formula & space group & method & min. optical phonon freq. at Γ (imag. as negative) [1/cm] \\
\hline
BaMoSe3 & Pm-3m & PET-MAD-S 1.6 (machine-learned potential) & 41.96 \\
Co2Zn2SnSi & Amm2 & MACE-MPA-0 (machine-learned potential) & 58.67 \\